{"formula": "indium(III) arsenide", "case": "Be_In, q = -1", "xc": "r2SCAN + T-matrix", "remark": "not checked against measurements; the defect's scattering is probably a little low; a charged defect's resonance can depend on the cell's size; the host's gap nearly or wholly closes in this functional", "lowest phonon resonance frequency (sharp or broad resonance) in the scattering phase shifts [THz]": 2.6}
{"formula": "β-silicon nitride", "case": "Mn_Si, -2 charge state with 5 unpaired e⁻", "xc": "PBEsol (partly with r2SCAN force constants) + T-matrix", "remark": "not checked against measurements; the defect's scattering is probably a little low; a charged defect's resonance can depend on the cell's size; leaves out scattering by the defect's spin or reorientation; this method makes the pure crystal's conductivity far too high", "lowest phonon resonance frequency (sharp or broad resonance) in the scattering phase shifts [THz]": 4.2}
{"formula": "aluminum nitride", "case": "Na_Al, q = -2", "xc": "HSE06 (partly with r2SCAN force constants) + T-matrix", "remark": "not checked against measurements; the defect's scattering is probably a little low; a charged defect's resonance can depend on the cell's size", "lowest phonon resonance frequency (sharp or broad resonance) in the scattering phase shifts [THz]": 5.4}
{"formula": "C", "sg": "Fd-3m", "case": "interstitial B, charge -1", "xc": "PBEsol (partly with r2SCAN force constants) + T-matrix", "remark": "not checked against measurements; from a small supercell, whose images affect the defect strongly", "lowest phonon resonance frequency (sharp or broad resonance) in the scattering phase shifts [THz]": 11}
{"formula": "wurtzite beryllia", "sg": "P6₃mc, no. 186", "case": "Bᵢ, q = +3", "xc": "HSE06 (partly with r2SCAN force constants) + T-matrix", "remark": "not checked against measurements; the defect's scattering is probably a little low; a charged defect's resonance can depend on the cell's size", "lowest phonon resonance frequency (sharp or broad resonance) in the scattering phase shifts [THz]": 5.4}
{"formula": "3C-silicon carbide", "sg": "F-43m, no. 216", "case": "Crᵢ, +1 charge state with 5 unpaired e⁻", "xc": "r2SCAN + T-matrix", "remark": "not checked against measurements; the defect's scattering is probably a little low; a charged defect's resonance can depend on the cell's size; leaves out scattering by the defect's spin or reorientation", "lowest phonon resonance frequency (sharp or broad resonance) in the scattering phase shifts [THz]": 6.8}
{"formula": "α-Al2O3", "sg": "R-3c", "case": "Zr on Al's site, charge +1", "xc": "PBEsol (partly with r2SCAN force constants) + T-matrix", "remark": "not checked against measurements; the defect's scattering is probably a little low; a charged defect's resonance can depend on the cell's size", "lowest phonon resonance frequency (sharp or broad resonance) in the scattering phase shifts [THz]": 4.0}
{"formula": "cubic boron arsenide", "case": "Ti_B, q = -1, 2 unpaired spins, Ti relaxed into an interstitial-vacancy-like geometry", "xc": "HSE06 (partly with r2SCAN force constants) + T-matrix", "remark": "not checked against measurements; leaves out scattering by the defect's spin or reorientation; from a small supercell, whose images affect the defect strongly", "lowest phonon resonance frequency (sharp or broad resonance) in the scattering phase shifts [THz]": 3.1}
{"formula": "zinc-blende AlAs", "sg": "F-43m", "case": "Sb on Al's site, neutral", "xc": "HSE06 (partly with r2SCAN force constants) + T-matrix", "remark": "not checked against measurements; from a small supercell, whose images affect the defect strongly; the force constants are rough", "lowest phonon resonance frequency (sharp or broad resonance) in the scattering phase shifts [THz]": 1.3}
{"formula": "zinc-blende InP", "sg": "F-43m", "case": "Ni on In's site, charge -1, 2 unpaired electrons", "xc": "PBEsol (partly with r2SCAN force constants) + T-matrix", "remark": "not checked against measurements; the defect's scattering is probably a little low; a charged defect's resonance can depend on the cell's size; leaves out scattering by the defect's spin or reorientation; from a small supercell, whose images affect the defect strongly; sensitive to a small gap between the defect's levels", "lowest phonon resonance frequency (sharp or broad resonance) in the scattering phase shifts [THz]": 1.1}
{"formula": "gallium(III) arsenide", "case": "vacant Ga lattice site, q = -3", "xc": "HSE06 (partly with r2SCAN force constants) + T-matrix", "remark": "not checked against measurements; the defect's scattering is probably a little low; a charged defect's resonance can depend on the cell's size; the change in the bonds probably reaches beyond the atoms calculated; from a small supercell, whose images affect the defect strongly; a lower structure may have been missed; this charge state may not be the stable one", "lowest phonon resonance frequency (sharp or broad resonance) in the scattering phase shifts [THz]": 3.8}
{"formula": "rutile stannic oxide", "sg": "P4₂/mnm, no. 136", "case": "Cuᵢ, net charge: +2, unpaired electrons: 1", "xc": "r2SCAN + T-matrix", "remark": "not checked against measurements; the defect's scattering is probably a little low; a charged defect's resonance can depend on the cell's size; leaves out scattering by the defect's spin or reorientation", "lowest phonon resonance frequency (sharp or broad resonance) in the scattering phase shifts [THz]": 2.4}
{"formula": "diamond-cubic Ge", "sg": "Fd-3m", "case": "Y on Ge's site, charge +1, Y relaxed off the site", "xc": "HSE06 (partly with r2SCAN force constants) + T-matrix", "remark": "not checked against measurements; from a small supercell, whose images affect the defect strongly; rough, as an atom is too loosely held to be harmonic", "lowest phonon resonance frequency (sharp or broad resonance) in the scattering phase shifts [THz]": 0.88}
{"formula": "magnesia", "case": "Pb_Mg, q = +2", "xc": "PBEsol (partly with r2SCAN force constants) + T-matrix", "remark": "not checked against measurements; the defect's scattering is probably a little low; a charged defect's resonance can depend on the cell's size", "lowest phonon resonance frequency (sharp or broad resonance) in the scattering phase shifts [THz]": 3.6}
{"formula": "zinc(II) selenide", "case": "P_Se, q = -1", "xc": "HSE06 (partly with r2SCAN force constants) + T-matrix", "remark": "not checked against measurements; the defect's scattering is probably a little low; a charged defect's resonance can depend on the cell's size", "lowest phonon resonance frequency (sharp or broad resonance) in the scattering phase shifts [THz]": 2.9}
{"formula": "β-Ga2O3", "sg": "C2/m", "case": "Br on O's site, threefold (two octahedral Ga neighbors) O site, charge +1", "xc": "PBEsol (partly with r2SCAN force constants) + T-matrix", "remark": "not checked against measurements; the defect's scattering is probably a little low; a charged defect's resonance can depend on the cell's size", "lowest phonon resonance frequency (sharp or broad resonance) in the scattering phase shifts [THz]": 2.3}
{"formula": "m-hafnium dioxide", "case": "As_O, threefold-coordinated O site, charge state -1, As displaced off-site on relaxation", "xc": "PBEsol (partly with r2SCAN force constants) + T-matrix", "remark": "not checked against measurements; the defect's scattering is probably a little low; a charged defect's resonance can depend on the cell's size; the host's anharmonic force constants fit less well than usual", "lowest phonon resonance frequency (sharp or broad resonance) in the scattering phase shifts [THz]": 2.2}
{"formula": "zinc-blende boron phosphide", "sg": "F-43m, no. 216", "case": "Sb_B, net charge: +1, unpaired electrons: 1", "xc": "PBEsol (partly with r2SCAN force constants) + T-matrix", "remark": "not checked against measurements; leaves out scattering by the defect's spin or reorientation; from a small supercell, whose images affect the defect strongly", "lowest phonon resonance frequency (sharp or broad resonance) in the scattering phase shifts [THz]": 2.7}
{"formula": "gallium antimonide", "case": "F_Sb, charge-neutral defect, F relaxed from the lattice site to an interstitial-like position next to a vacancy", "xc": "r2SCAN + T-matrix", "remark": "not checked against measurements", "lowest phonon resonance frequency (sharp or broad resonance) in the scattering phase shifts [THz]": 1.3}
{"formula": "AlSb", "sg": "F-43m", "case": "interstitial H, charge -1", "xc": "r2SCAN + T-matrix", "remark": "not checked against measurements; the defect's scattering is probably a little low; a charged defect's resonance can depend on the cell's size", "lowest phonon resonance frequency (sharp or broad resonance) in the scattering phase shifts [THz]": 1.8}
{"formula": "gallium(III) nitride", "case": "S_N, q = +1", "xc": "PBEsol (partly with r2SCAN force constants) + T-matrix", "remark": "not checked against measurements; the defect's scattering is probably a little low; a charged defect's resonance can depend on the cell's size", "lowest phonon resonance frequency (sharp or broad resonance) in the scattering phase shifts [THz]": 3.8}
{"formula": "gallium(III) phosphide", "case": "Sn_P, q = -1", "xc": "r2SCAN + T-matrix", "remark": "not checked against measurements; the defect's scattering is probably a little low; a charged defect's resonance can depend on the cell's size", "lowest phonon resonance frequency (sharp or broad resonance) in the scattering phase shifts [THz]": 2.3}
{"formula": "cubic aluminium phosphide", "case": "O_P, q = -1, O displaced from the lattice site after relaxation", "xc": "r2SCAN + T-matrix", "remark": "not checked against measurements; the defect's scattering is probably a little low; a charged defect's resonance can depend on the cell's size", "lowest phonon resonance frequency (sharp or broad resonance) in the scattering phase shifts [THz]": 6.5}
{"formula": "zinc telluride", "case": "Sn_Zn, charge-neutral defect, Sn relaxed from the lattice site to an interstitial-like position next to a vacancy", "xc": "PBEsol (partly with r2SCAN force constants) + T-matrix", "remark": "not checked against measurements", "lowest phonon resonance frequency (sharp or broad resonance) in the scattering phase shifts [THz]": 1.3}